Calculated properties

YRhSn (No. 62); DFT (r2SCAN); mean interband ε2 from 800 to 2500 nm: 28
Fr3NdSb2O6 (No. 164); DFT (r2SCAN); energy of formation: -2.04 eV per atom
Hf5ZrN3 (No. 12); DFT (r2SCAN); volume: 15.5 Å³ per atom
CsCdNpSe3 (No. 63); r2SCAN+rVV10; magnetisation: 0.24 T
LaY2Mg3Pt3 (No. 38); DFT (r2SCAN); colour CIELAB (L*): 81; colour CIELAB (a*): -4; colour CIELAB (b*): 10; colour CIELAB (C*): 11
La8Rh5Pd (No. 82); DFT (r2SCAN); plasma frequency: 2.43 eV; rms Fermi velocity: 3.25 ×10⁵ m/s; resistivity times mean free path: 28.6 ×10⁻¹⁶ Ω m²; lowest plasma frequency: 2.38 eV; highest plasma frequency: 2.46 eV; resistivity times mean free path along best axis: 28.3 ×10⁻¹⁶ Ω m²
YSc4Ru5 (No. 123); DFT (r2SCAN); nearest neighbours (Sc–Ru): 2.77 Å; nearest neighbours (Y–Ru): 2.90 Å
Na3HfV2Se6 (No. 12); hybrid DFT (HSE06); computed least direct gap: 1.29 eV; computed band gap with spin-orbit coupling: 1.23 eV
CaAg(SO4)2 (No. 2); DFT (r2SCAN); elastic constant (C11): 155 GPa; elastic constant (C12): 16.7 GPa; elastic constant (C13): 44.0 GPa; elastic constant (C22): 55.6 GPa; elastic constant (C23): 27.6 GPa; elastic constant (C33): 39.8 GPa
BaPtPb3 (No. 107); DFT (r2SCAN); unscreened plasma energy of free electrons: 4.21 eV; least unscreened plasma energy over polarisations: 3.34 eV; lowest plasmon: 10.55 eV; plasmonic quality −ε1/ε2 at 633 nm: 0.15; sunlight absorbed by an opaque piece: 41 %; daylight through a 10 nm film: 23 %
Ba3Sr4Ag4 (No. 71); DFT (r2SCAN); nearest neighbours (Sr–Ag): 3.33 Å; nearest neighbours (Ba–Ag): 3.57 Å
EuMg2FeH8 (P-3m1); DFT (r2SCAN); site moments (Eu): 6.73 μB; site moments (Fe): 0.03 μB
K2MnZr2Te6 (No. 12); r2SCAN+rVV10; distance to the next valence band of its spin: 0.00 eV
Mg2ZnGa5 (Pbam); DFT (r2SCAN) (remark: metallic, and in good metals electrons carry most of the heat); bulk over shear modulus: 3.22; longitudinal sound speed: 3.93 km/s; transverse sound speed: 1.84 km/s; mean sound speed: 2.07 km/s; Debye temperature: 239 K; minimum lattice thermal conductivity: 0.63 W/(m K)
NaNpSn2I8 (No. 10), 237Np Mössbauer parameters; DFT (r2SCAN); isomer shift against NpAl2 (Np): 28 mm/s
Fr2NaInCl6 (No. 225); r2SCAN+rVV10; energy of formation: -2.02 eV per atom